Simulation summary

crystal	space group	system	method	remark	result
2H-Se2W	P63/mmc	C_Se	HSE	further charges may be stable	zero-phonon line for hole capture in charge state -1 0.88 eV; structural relaxation energy after a defect of charge -1 captures a hole 0.06 eV; E_em (radiative h⁺ capture, initial charge -1) 0.83 eV; emission FWHM at 300 K for hole capture in charge state -1 0.13 eV
CaSi2B2O8	Pnma	(001) surface, ending in Si2O2 over O, from the bulk band edges	r²SCAN	-	electron affinity χ 1.40 eV
TiTeSe	C2/m	-	r2SCAN+rVV10	-	area-normalized exfoliation energy 21.9 meV/Å^2; E_exfoliation 85 meV/atom; Fermi-level DOS of the isolated layer 0.30 per eV per atom; single-layer band overlap 0.45 eV; work function W of the 2D sheet 5.13 eV
O2Si	P3221	interstitial argon (Ar_i) diffusion, α-quartz, q = 0	r²SCAN	-	migration energy along [0 0 1] 0.15 eV; upper bound on the 3D migration barrier 1.03 eV
BCu2InSe4	I-4	(101) facet, Cu-terminated, with Se beneath, from the bulk band edges	HSE	-	electron affinity χ 3.91 eV
BRbSe3	P21/c	F_Se, crystallographic site 4e, x/a = 0.04, y/b = 0.69, z/c = 0.86	r2SCAN+rVV10 with HSE06 band edges	-	full width at half maximum of the emission band at 300 K for electron capture at charge 0 0.50 eV
HgSe0.381Te0.619	P3221	random alloy	r2SCAN+rVV10	-	alloy mixing energy E_mix 9.9 meV/atom; ΔH_mix/[x(1 − x)] 0.084 eV per shared site; crystallographic density D_x 8.81 g/cm3; departure of the cell volume from Vegard's law (positive if larger) 0.7 %
NiPt5	Cmmm	-	r²SCAN	-	net magnetization 0.36 μB per atom
Pt8Ti	I4/mmm	(301) facet, Pt8Ti-terminated, with Pt8Ti beneath	r²SCAN	-	surface energy γ 1.86 J m⁻²
ordered Hf0.75Zr0.25O2	P1	Al_Hf, Wyckoff position 1a (0, 0, 0)	r2SCAN with HSE06 band edges	further charges may be stable	trap level E_t − E_v (+/-) 1.09 eV; trap depth E_c − E_t (+/-) 4.69 eV
calcite-type BInO3	-	C_O	r2SCAN with HSE06 band edges	further charges may be stable	number of unpaired electrons in the +4 charge state 0.00; number of unpaired electrons in the +2 charge state 0.00; number of unpaired electrons in the +1 charge state 1; number of unpaired electrons in the 0 charge state 0.00; number of unpaired electrons in the -1 charge state 1
CCrHf	P-62m	(11-20) facet, terminated by a half-occupied layer of Cr, with 2 Hf beneath	r²SCAN	-	work function φ 4.11 eV
Tb3WO6(BO3)	P63	interstitial H, in the growth that favours it most	r2SCAN with HSE06 band edges	-	defect formation energy E^f for a mid-gap Fermi level 0.20 eV
cubic BN	-	Vac_B-Be_B	HSE	Be_B–v_B(-3) may not be converged; Be_B–v_B can rearrange into a lower defect	pair binding energy (positive if bound) for (Be_B–Vac_B)′′′ formed from Be_B′ + Vac_B′′ -1.08 eV
Na4O4Sn	P-1	(011) facet, Na-terminated, with NaO beneath, from the bulk band edges	HSE	-	electron affinity χ 1.77 eV
Si	Fd-3m	Co migration by the interstitial mechanism, diamond-cubic, charge +1, unpaired electrons: 2	r²SCAN	-	3D migration barrier 0.63 eV